polar orthorhombic (Pca21) ZrO2 with Al on 3.12% of the cation sites, Ga on 3.12% of the cation sites and compensating vacancies on 1.56% of the O sites, stress-free, one quasi-random Zr30AlGaO63 cell by r2SCAN+rVV10 → density ρ 5.920 g/cm³, effective polar phonon wavenumber 278 1/cm
Hf$_{0.5}$Zr$_{0.5}$O$_{2}$:Ce (Pca2₁, Ce on 6.25% of cation sites), (111) film, +3% epitaxial strain, one Hf$_{15}$Zr$_{15}$Ce$_{2}$O$_{64}$ SQS supercell by r2SCAN+rVV10 → density ρ 7.890 g/cm³, effective polar phonon wavenumber 262 1/cm
amorphous Cu20Si80, melt-quenched by PBEsol (remark: not fully relaxed; a learned potential made the glass) → density (ρ) 3.36 g/cm³
polar orthorhombic (Pca21) HfO$_{2}$ with Mg on 6.25% of the cation sites and compensating vacancies on 3.12% of the O sites, (111) film, 0% epitaxial strain, one Hf$_{30}$Mg$_{2}$O$_{62}$ SQS supercell by r2SCAN+rVV10 → density ρ 10.032 g/cm³, effective polar phonon wavenumber 306 1/cm
monoclinic (P21/c) ZrO2 with Ga on 12.5% of the cation sites and F on 6.25% of the anion sites, stress-free, one quasi-random Zr28Ga4O60F4 cell by r2SCAN+rVV10 → density ρ 5.770 g/cm³, effective polar phonon wavenumber 342 1/cm
polar orthorhombic (Pca2_1) HfO$_{2}$, La on 6.25% of cation sites, Al on 6.25% of cation sites, compensating O vacancies on 3.12% of O sites, zero stress, one Hf$_{28}$La$_{2}$Al$_{2}$O$_{62}$ special quasirandom structure (SQS) by r2SCAN+rVV10 (remark: the polar phase is strongly distorted) → density ρ 9.762 g/cm³, effective polar phonon wavenumber 275 1/cm
solid Ti(C5Me5)2(OtBu), crystal of discrete molecules packed in P21/c, 4 f.u. in the primitive cell by rev-vdW-DF2 → density ρ 1.177 g/cm³, unit-cell length along the unique axis 10.822 Å
(La, P) co-doped monoclinic Hf$_{0.5}$Zr$_{0.5}$O$_{2}$ (P21/c) with 6.25% La and 6.25% P on the cation sites, zero stress, one Hf$_{14}$Zr$_{14}$La$_{2}$P$_{2}$O$_{64}$ special quasirandom structure (SQS) by r2SCAN+rVV10 → density ρ 7.476 g/cm³, effective polar phonon wavenumber 326 1/cm
Hf$_{0.5}$Zr$_{0.5}$O$_{2}$ in the monoclinic P21/c structure, cation sublattice 6.25% occupied by W and 3.12% vacant to compensate the dopant charge, zero stress, one Zr$_{15}$Hf$_{14}$W$_{2}$O$_{64}$ special quasirandom structure (SQS) by r2SCAN+rVV10 → density ρ 7.935 g/cm³, effective polar phonon wavenumber 340 1/cm
wurtzite AlN co-doped with Mg (25% of cation sites) and Hf (25% of cation sites), zero stress, one Al$_{24}$Mg$_{12}$Hf$_{12}$N$_{48}$ special quasirandom structure (SQS) by r2SCAN+rVV10 → density ρ 5.454 g/cm³, ω$_{eff}$,⊥ of the polar phonons (⊥ c) 586 1/cm, effective polar phonon frequency for E ∥ c 435 1/cm
polar orthorhombic (Pca21) Hf$_{0.5}$Zr$_{0.5}$O$_{2}$ with Mg on 3.12% of the cation sites and compensating vacancies on 1.56% of the O sites, (111) film, -2% epitaxial strain, one Zr$_{16}$Hf$_{15}$MgO$_{63}$ SQS supercell by r2SCAN+rVV10 → density ρ 8.179 g/cm³, effective polar phonon wavenumber 317 1/cm
Ru (P63/mmc), randomly placed interstitial O atoms, 12.0 per 100 lattice sites by PBEsol → density ρ 11.8 g/cm³, volumetric strain with respect to the ideal crystal with an equal number of sites (error bar of at least 0.5 percentage points) 9.2 %
Ti$_{47}$N$_{33}$O$_{20}$ in the amorphous state, nspin = 1 by PBEsol on rescaled r2SCAN cells (remark: not checked against measurements; a learned potential made the glass) → density (ρ) 4.74 g/cm³
m-Hf$_{0.5}$Zr$_{0.5}$O$_{2}$ (P21/c), coherent with the (101) plane of the polar phase at -1% biaxial strain, in its own most stable orientation, one SQS supercell (Hf$_{16}$Zr$_{16}$O$_{64}$) by r2SCAN+rVV10 (remark: the monoclinic phase is strongly distorted) → density ρ 7.851 g/cm³, effective polar phonon wavenumber 212 1/cm
Hf$_{0.5}$Zr$_{0.5}$O$_{2}$ in the tetragonal P42/nmc structure with Ga replacing 12.5% of the cations, charge-balanced by vacancies on 3.12% of the O sites, coherent with the (001) plane of the polar phase at +2% biaxial strain, in its own most stable orientation, one SQS supercell (Hf$_{14}$Zr$_{14}$Ga$_{4}$O$_{62}$) by r2SCAN+rVV10 (remark: the tetragonal cell is distorted, and is tetragonal only on average) → density ρ 7.633 g/cm³, effective polar phonon wavenumber 262 1/cm
solid Nb2Cl10, molecular crystal, space group P21/c, 2 formula units per primitive cell by rev-vdW-DF2 → density ρ 2.832 g/cm³, unit-cell length along the unique axis 10.163 Å, lowest optic mode frequency at the Brillouin-zone centre 41 1/cm